Computed values

compound & symmetry & theory & remark & result \\
\hline
Cd$_3$MgS$_3$Te & P3m1, #156 & PET-OMAD-S (machine-learned potential) & - & elastic stiffness constant C$_{44}$ 14.07 GPa; Poisson's ratio (Voigt–Reuss–Hill average) 0.369; v$_L$ (polycrystal) 3.948 km s⁻¹; isotropic aggregate V$_S$ 1.798 km s⁻¹; Debye characteristic temperature from elastic data 202.8 K \\
TiAgAu & I4mm & MACE-MPA-0 (machine-learned potential) & - & elastic stiffness constant C$_{44}$ 70.82 GPa; Poisson's ratio (Voigt–Reuss–Hill average) 0.351 \\
In$_2$Al$_2$SbAs$_3$ & P-4m2, #115 & PET-OMat-S (machine-learned potential) & - & elastic stiffness constant C$_{44}$ 33.22 GPa; Poisson's ratio (Voigt–Reuss–Hill average) 0.286; Vickers hardness predicted by an empirical model 3.974 GPa; v$_L$ (polycrystal) 4.331 km s⁻¹; isotropic aggregate V$_S$ 2.370 km s⁻¹; Debye characteristic temperature from elastic data 259.4 K \\
Ag$_2$InAlTe$_4$ & I-4, #82 & PET-OMat-S+D3(BJ) (machine-learned potential) & - & elastic stiffness constant C$_{44}$ 18.99 GPa; Poisson's ratio (Voigt–Reuss–Hill average) 0.364; v$_L$ (polycrystal) 3.325 km s⁻¹; isotropic aggregate V$_S$ 1.538 km s⁻¹; Debye characteristic temperature from elastic data 162.9 K \\
SbInF6 & R-3 & PET-OMat-S (machine-learned potential) & - & elastic stiffness constant C$_{44}$ 19.37 GPa; Poisson's ratio (Voigt–Reuss–Hill average) 0.153; v$_L$ (polycrystal) 2.874 km s⁻¹; isotropic aggregate V$_S$ 1.839 km s⁻¹; Debye characteristic temperature from elastic data 227.9 K \\
TiNb$_2$RuN$_4$ & P-3m1, #164 & SevenNet-0 (machine-learned potential) & - & elastic stiffness constant C$_{44}$ 81.94 GPa; Poisson's ratio (Voigt–Reuss–Hill average) 0.341; v$_L$ (polycrystal) 7.147 km s⁻¹; isotropic aggregate V$_S$ 3.514 km s⁻¹; Debye characteristic temperature from elastic data 535.4 K \\
In2PSb & P3m1 & PBEsol & - & elastic stiffness constant C$_{44}$ 19.67 GPa; Poisson's ratio (Voigt–Reuss–Hill average) 0.296; Vickers hardness predicted by an empirical model 3.665 GPa; v$_L$ (polycrystal) 3.969 km s⁻¹; isotropic aggregate V$_S$ 2.135 km s⁻¹; Debye characteristic temperature from elastic data 228.9 K \\
K$_2$AuCuTe$_2$ & P-6m2, #187 & PBEsol & - & elastic stiffness constant C$_{44}$ 11.88 GPa; Poisson's ratio (Voigt–Reuss–Hill average) 0.286; v$_L$ (polycrystal) 3.104 km s⁻¹; isotropic aggregate V$_S$ 1.700 km s⁻¹; Debye characteristic temperature from elastic data 182.4 K \\
Sc$_2$ZnGeO$_6$ & R-3, #148 & SevenNet-0 (machine-learned potential) & - & elastic stiffness constant C$_{44}$ 54.16 GPa; Poisson's ratio (Voigt–Reuss–Hill average) 0.307; v$_L$ (polycrystal) 6.760 km s⁻¹; isotropic aggregate V$_S$ 3.564 km s⁻¹; Debye characteristic temperature from elastic data 530.9 K \\
Hf$_2$Ti$_2$As & P-3m1, #164 & PBEsol & - & elastic stiffness constant C$_{44}$ 50.37 GPa; Poisson's ratio (Voigt–Reuss–Hill average) 0.365; v$_L$ (polycrystal) 4.098 km s⁻¹; isotropic aggregate V$_S$ 1.891 km s⁻¹; Debye characteristic temperature from elastic data 237.0 K \\
MgZrAg & P4/nmm, #129 & EAM (force field) & doubtful: it relaxed to a cell whose proportions differ from the given one's by over 8% & elastic stiffness constant C$_{44}$ 49.86 GPa; Poisson's ratio (Voigt–Reuss–Hill average) 0.376; v$_L$ (polycrystal) 3.979 km s⁻¹; isotropic aggregate V$_S$ 1.773 km s⁻¹; Debye characteristic temperature from elastic data 215.8 K \\
SrAgPt$_2$Sn & I-4m2, #119 & PET-MAD-S 1.6 (machine-learned potential) & - & elastic stiffness constant C$_{44}$ 25.41 GPa; Poisson's ratio (Voigt–Reuss–Hill average) 0.387; v$_L$ (polycrystal) 3.402 km s⁻¹; isotropic aggregate V$_S$ 1.463 km s⁻¹; Debye characteristic temperature from elastic data 174.9 K \\
Mg2PbSiSb4 & I-4 & PET-OMat-S (machine-learned potential) & - & elastic stiffness constant C$_{44}$ 21.12 GPa; Poisson's ratio (Voigt–Reuss–Hill average) 0.320; v$_L$ (polycrystal) 3.464 km s⁻¹; isotropic aggregate V$_S$ 1.782 km s⁻¹; Debye characteristic temperature from elastic data 183.1 K \\
Al$_6$P$_4$AsSb & P3m1, #156 & PBEsol & - & elastic stiffness constant C$_{44}$ 31.07 GPa; Poisson's ratio (Voigt–Reuss–Hill average) 0.282; Vickers hardness predicted by an empirical model 5.916 GPa; v$_L$ (polycrystal) 6.537 km s⁻¹; isotropic aggregate V$_S$ 3.604 km s⁻¹; Debye characteristic temperature from elastic data 425.9 K \\
KCaAs & P4/nmm, #129 & PET-MAD-S 1.6 (machine-learned potential) & - & elastic stiffness constant C$_{44}$ 6.86 GPa; Poisson's ratio (Voigt–Reuss–Hill average) 0.290; v$_L$ (polycrystal) 3.949 km s⁻¹; isotropic aggregate V$_S$ 2.149 km s⁻¹; Debye characteristic temperature from elastic data 221.9 K \\
InGa$_3$Te$_3$Se & P3m1, #156 & PET-OMat-S+D3(BJ) (machine-learned potential) & - & elastic stiffness constant C$_{44}$ 10.35 GPa; Poisson's ratio (Voigt–Reuss–Hill average) 0.254 \\
Cr4PdGaS8 & F-43m & PBEsol & - & elastic stiffness constant C$_{44}$ 30.79 GPa; largest atomic spin magnetic moment 2.598 Bohr magnetons; Poisson's ratio (Voigt–Reuss–Hill average) 0.432 \\
CdHgZn$_2$S$_4$ & I-4, #82 & Stillinger-Weber (force field) & - & elastic stiffness constant C$_{44}$ 32.91 GPa; Poisson's ratio (Voigt–Reuss–Hill average) 0.329; v$_L$ (polycrystal) 4.573 km s⁻¹; isotropic aggregate V$_S$ 2.308 km s⁻¹; Debye characteristic temperature from elastic data 273.8 K \\
Ti$_2$GaO & R3m, #160 & MACE-MPA-0 (machine-learned potential) & - & elastic stiffness constant C$_{44}$ 84.55 GPa; Poisson's ratio (Voigt–Reuss–Hill average) 0.302; v$_L$ (polycrystal) 6.393 km s⁻¹; isotropic aggregate V$_S$ 3.407 km s⁻¹; Debye characteristic temperature from elastic data 484.0 K \\
Rb$_2$Ga$_2$SiGe & P-6m2, #187 & MACE-MPA-0 (machine-learned potential) & - & elastic stiffness constant C$_{44}$ 14.21 GPa; Poisson's ratio (Voigt–Reuss–Hill average) 0.233; v$_L$ (polycrystal) 3.936 km s⁻¹; isotropic aggregate V$_S$ 2.322 km s⁻¹; Debye characteristic temperature from elastic data 246.8 K \\
ZnBe$_4$Se$_2$Te$_3$ & I-4m2, #119 & MACE-MPA-0 (machine-learned potential) & - & elastic stiffness constant C$_{44}$ 39.74 GPa; Poisson's ratio (Voigt–Reuss–Hill average) 0.285; v$_L$ (polycrystal) 4.721 km s⁻¹; isotropic aggregate V$_S$ 2.587 km s⁻¹; Debye characteristic temperature from elastic data 307.0 K \\
CsTlPb2Cl6 & R3 & PET-MAD-S 1.6 (machine-learned potential) & - & elastic stiffness constant C$_{44}$ 6.93 GPa; Poisson's ratio (Voigt–Reuss–Hill average) 0.384; v$_L$ (polycrystal) 2.438 km s⁻¹; isotropic aggregate V$_S$ 1.058 km s⁻¹; Debye characteristic temperature from elastic data 108.8 K \\
NaAuH2 & R-3m & PET-MAD-S 1.6 (machine-learned potential) & - & elastic stiffness constant C$_{44}$ 5.79 GPa; Poisson's ratio (Voigt–Reuss–Hill average) 0.373; v$_L$ (polycrystal) 2.307 km s⁻¹; isotropic aggregate V$_S$ 1.038 km s⁻¹; Debye characteristic temperature from elastic data 144.0 K \\
AgInGe$_2$O$_6$ & R3, #146 & SevenNet-0 (machine-learned potential) & - & elastic stiffness constant C$_{44}$ 46.32 GPa; Poisson's ratio (Voigt–Reuss–Hill average) 0.306; v$_L$ (polycrystal) 5.380 km s⁻¹; isotropic aggregate V$_S$ 2.844 km s⁻¹; Debye characteristic temperature from elastic data 424.4 K \\